{"compound": "SiF2I2 adsorbate on the Si/Ti-terminated Ti5Si3(0001) facet", "method": "rev-vdW-DF2", "remark": "the program warned about an electronic state; an adsorbate has partly split", "longest Si-I bond length within the adsorbate [Å]": 3.08}